Computed values

Rb2MnSe2 (space group Ibam, no. 72), neutral interstitial Rb, 30 atoms per supercell
functional: PBEsol+DMFT
remark: not the ground state
maximum dynamically screened moment of a d shell in the paramagnetic state: 4.790 μB
max. d-shell μ_inst: 4.812 μB

NbIr3 (space group Pm-3m, no. 221), Ag at the Nb position, doped with 25% silver
functional: PBEsol+DMFT
maximum dynamically screened moment of a d shell in the paramagnetic state: 0.067 μB
max. d-shell μ_inst: 1.694 μB

MnGaGe (space group P4/nmm, no. 129), Ni at the Ge position, substituted fraction x = 1/8
functional: PBEsol+DMFT
maximum dynamically screened moment of a d shell in the paramagnetic state: 2.109 μB
max. d-shell μ_inst: 2.685 μB

Cu3P2O8 (space group R3, no. 146), Sn at the P position (site 1 of 2), substituted fraction x = 1/4
functional: PBEsol+DMFT
remark: not the ground state
maximum dynamically screened moment of a d shell in the paramagnetic state: 0.879 μB
max. d-shell μ_inst: 0.954 μB

Cr2AgS4 (space group I41/amd, no. 141), neutral interstitial Ag, 28 atoms per supercell
functional: PBEsol+DMFT
maximum dynamically screened moment of a d shell in the paramagnetic state: 3.058 μB
max. d-shell μ_inst: 3.297 μB

RuSn2 (space group I4/mcm, no. 140)
functional: PBEsol+DMFT
maximum dynamically screened moment of a d shell in the paramagnetic state: 0.117 μB
max. d-shell μ_inst: 1.451 μB

V2RhC(11-20) slab (space group P63/mmc, no. 194), 4.2 Å thick film
functional: PBEsol+DMFT
maximum dynamically screened moment of a d shell in the paramagnetic state: 0.207 μB
max. d-shell μ_inst: 1.803 μB
quasiparticle mass enhancement 1/Z: 1.225

Ti3InO (space group Cmcm, no. 63)
functional: PBEsol+DMFT
maximum dynamically screened moment of a d shell in the paramagnetic state: 0.251 μB
max. d-shell μ_inst: 1.651 μB

RhPt4, slab cut parallel to the (110) plane, t_film ≈ 9 Å, surface ∥ parent {210}_cubic, outermost Pt → Ni
functional: PBEsol+DMFT
maximum dynamically screened moment of a d shell in the paramagnetic state: 0.584 μB
max. d-shell μ_inst: 1.293 μB
quasiparticle mass enhancement 1/Z: 1.498

CoNi3 (space group C2/m, no. 12)
functional: PBEsol+DMFT
maximum dynamically screened moment of a d shell in the paramagnetic state: 0.937 μB
max. d-shell μ_inst: 1.656 μB
quasiparticle mass enhancement 1/Z: 2.255

HfFe4Al (space group F-43m), neutral Hf vacancy, 24-atom cell
functional: PBEsol+DMFT
maximum dynamically screened moment of a d shell in the paramagnetic state: 1.106 μB
max. d-shell μ_inst: 2.039 μB

VW2Si6 (space group I4/mmm)
functional: PBEsol+DMFT
maximum dynamically screened moment of a d shell in the paramagnetic state: 0.176 μB
max. d-shell μ_inst: 1.808 μB
quasiparticle mass enhancement 1/Z: 1.117

Ca2MgNi2O6 (space group Amm2, no. 38)
functional: PBEsol+DMFT
maximum dynamically screened moment of a d shell in the paramagnetic state: 1.048 μB
max. d-shell μ_inst: 1.445 μB

Fe2Co7Al3 (space group Immm)
functional: PBEsol+DMFT
maximum dynamically screened moment of a d shell in the paramagnetic state: 2.520 μB
max. d-shell μ_inst: 2.747 μB

BaPdSbO6(11-20) slab (space group P312, no. 149), 7.9 Å thick film
functional: PBEsol+DMFT
maximum dynamically screened moment of a d shell in the paramagnetic state: 0.183 μB
max. d-shell μ_inst: 1.213 μB
quasiparticle mass enhancement 1/Z: 1.088

Zr4TiZn (space group P4/mmm, no. 123)
functional: PBEsol+DMFT
maximum dynamically screened moment of a d shell in the paramagnetic state: 0.246 μB
max. d-shell μ_inst: 1.666 μB
quasiparticle mass enhancement 1/Z: 1.059